Calculated properties

CdZnO2 in R3m, (11-20) surface, 8.4 Å film
functional: DFT (PBEsol)
γ_surf: 0.76 J/m²

Li in Im-3m, (110) slab, d_slab = 9.7 Å
functional: MEAM (force field)
γ_surf: 0.38 J/m²

hcp Al in P63/mmc, (11-20) surface, 9.9 Å film
functional: EAM (force field)
γ_surf: 0.80 J/m²
measured: Al (Fm-3m): mean surface energy = 1.08 J/m² (solid at melting point)

HfNbCN in R3m, (11-20) slab, d_slab = 6.3 Å
functional: MACE-MPA-0 (machine-learned potential)
γ_surf: 2.55 J/m²

Zr₃NbC₄ in R-3m, (11-20) slab, d_slab = 8.2 Å
functional: DFT (PBE)
γ_surf: 3.08 J/m²

AuCu3-type ScIn₃ in Pm-3m, (111) slab, d_slab = 10.3 Å
functional: DFT (PBE)
remark: doubtful: it includes the strain energy of another functional's geometry
γ_surf: 0.49 J/m²

HfTaC₂ in P4/mmm, (110) slab, d_slab = 4.5 Å
functional: DFT (PBEsol)
γ_surf: 2.03 J/m²

Cs2AgF4 in I4/mmm, (001) surface, 14.8 Å film
functional: PET-MAD-S 1.6 (machine-learned potential)
γ_surf: 0.14 J/m²

NbVN₂ in P3m1, (11-20) slab, d_slab = 7.8 Å
functional: WC
remark: doubtful: it includes the strain energy of another functional's geometry
γ_surf: 1.72 J/m²

Ag in Fm-3m, (110) surface, 10.0 Å film
functional: EAM (force field)
γ_surf: 0.76 J/m²
measured: Ag (Fm-3m): mean surface energy = 1.14 J/m²

KLi2PS4 in I-42m, (100) surface, 13.0 Å film
functional: DFT (PBEsol)
remark: doubtful: it includes the strain energy of another functional's geometry
γ_surf: 0.34 J/m²

Na₂Zn in I4/mcm, (101) slab, d_slab = 11.2 Å
functional: DFT (r2SCAN)
remark: doubtful: it includes the strain energy of another functional's geometry
γ_surf: 0.29 J/m²

RhCo in R-3m, (10-11) slab, d_slab = 4.5 Å
functional: PET-OMat-S (machine-learned potential)
γ_surf: 2.15 J/m²

YSeH in P-6m2, (11-20) surface, 3.8 Å film
functional: LAK
remark: doubtful: it includes the strain energy of another functional's geometry
γ_surf: 0.76 J/m²

Ti2IrNiSi2 in Pmn21, (100) surface, 5.6 Å film
functional: MACE-MPA-0 (machine-learned potential)
γ_surf: 2.41 J/m²

Na2ThF6 in P-62m, (10-10) surface, 10.4 Å film
functional: DFT (r2SCAN)
γ_surf: 0.31 J/m²

ZrTiN₂ in R-3m, (10-10) slab, d_slab = 5.4 Å
functional: DFT (PBE)
γ_surf: 2.50 J/m²

Ag₂GaSn in P-6m2, (11-20) slab, d_slab = 4.8 Å
functional: DFT (r2SCAN)
remark: doubtful: it includes the strain energy of another functional's geometry
γ_surf: 0.56 J/m²

eta2-AlCu in C2/m, (100) surface, 3.9 Å film
functional: DFT (PBEsol)
γ_surf: 1.54 J/m²

HfZrSe₄ in P2₁/m, (010) slab, d_slab = 4.0 Å
functional: DFT (r2SCAN)
γ_surf: 0.31 J/m²

FeB-type TiSi in Pnma, (001) slab, d_slab = 4.9 Å
functional: DFT (PBEsol)
remark: doubtful: it includes the strain energy of another functional's geometry
γ_surf: 2.65 J/m²

CuAu₂ in C2/c, (001) slab, d_slab = 4.6 Å
functional: PET-MAD-S 1.6 (machine-learned potential)
γ_surf: 0.96 J/m²

NaBiS₂ in R-3m, (11-20) slab, d_slab = 8.1 Å
functional: rSCAN
remark: doubtful: it includes the strain energy of another functional's geometry
γ_surf: 0.42 J/m²

NbC in P6₃/mmc, (0001) slab, d_slab = 11.1 Å
functional: revPBE
remark: doubtful: it includes the strain energy of another functional's geometry
γ_surf: 1.64 J/m²
measured: NbC (Fm-3m): mean surface energy = 2.35 J/m²

Mg₂AsI in R3m, (11-20) slab, d_slab = 4.4 Å
functional: DFT-LDA
remark: doubtful: it includes the strain energy of another functional's geometry
γ_surf: 0.35 J/m²

Ir2P in Fm-3m, (111) surface, 16.1 Å film
functional: DFT (r2SCAN)
remark: doubtful: it includes the strain energy of another functional's geometry
γ_surf: 2.04 J/m²

Ba2YTaO6 in Fm-3m, (110) surface, 8.9 Å film
functional: DFT (PBE)
remark: doubtful: it includes the strain energy of another functional's geometry
γ_surf: 1.36 J/m²

AuAg in R-3m, (10-10) slab, d_slab = 4.2 Å
functional: DFT (PBE)
γ_surf: 0.79 J/m²

Hg3Li in P63/mmc, (0001) surface, 12.0 Å film
functional: DFT (r2SCAN)
remark: doubtful: it includes the strain energy of another functional's geometry
γ_surf: 0.49 J/m²

MgSiO3 in C2/m, (001) surface, 11.1 Å film
functional: PBE+D3(BJ)
remark: doubtful: it includes the strain energy of another functional's geometry
γ_surf: 1.79 J/m²

CrB-type VB in Cmcm, (001) surface, 5.9 Å film
functional: SevenNet-0 (machine-learned potential)
γ_surf: 3.41 J/m²

Cd₂SSe in P3m1, (11-20) slab, d_slab = 8.4 Å
functional: DFT (PBEsol)
γ_surf: 0.33 J/m²